individual niobium adatom on the surface of monolayer 1T-HfS2
functional: r2SCAN+rVV10
remark: this method missed its lab check on barriers; may depend on the cell and k-mesh
activation energy for adatom hopping along the easiest direction: 1.299 eV

a single Bi adatom on monolayer WSe2
functional: HSE06//r2SCAN+rVV10
remark: the same calculation in r2SCAN+rVV10 missed its lab check on barriers
activation energy for adatom hopping along the easiest direction: 0.005 eV

isolated Ag adatom on clean m-ZrO2(-111)
functional: HSE06//r2SCAN+rVV10
remark: the same calculation in r2SCAN+rVV10 missed its lab check on barriers
activation energy for adatom hopping along the easiest direction: 0.187 eV

a single Ti adatom on bare InP(110)
functional: PBEsol
remark: the same calculation in r2SCAN+rVV10 missed its lab check on barriers; the adatom is only metastable, as it can enter the surface; the adatom is metastable, as it's lower once it enters or rearranges the surface; it lies within the top layers, so is no ordinary adatom; assumes that the spin changes freely along the path
activation energy for adatom hopping along the easiest direction: 1.197 eV
E_a for hopping along the second-fastest diffusion direction: 2.340 eV

a single Hf adatom on monolayer WS2
functional: r2SCAN+rVV10
remark: this method missed its lab check on barriers; the adatom is metastable, as it's lower once it enters or rearranges the surface; functionals disagree on its spin
activation energy for adatom hopping along the easiest direction: 0.689 eV

single Pt adatom on monolayer h-BN under 1.5% of biaxial tension
functional: HSE06//r2SCAN+rVV10
remark: the same calculation in r2SCAN+rVV10 missed its lab check on barriers
activation energy for adatom hopping along the easiest direction: 0.710 eV

single Ni atom adsorbed on Rh(111) at a biaxial strain of −3%
functional: RPBE
remark: not checked against measurements; functionals disagree on its spin
activation energy for adatom hopping along the easiest direction: 0.142 eV

a single Zn adatom on Ti(0001)
functional: PBEsol
remark: the same calculation in r2SCAN+rVV10 missed its lab check on barriers; the program warned about an electronic state
activation energy for adatom hopping along the easiest direction: 0.087 eV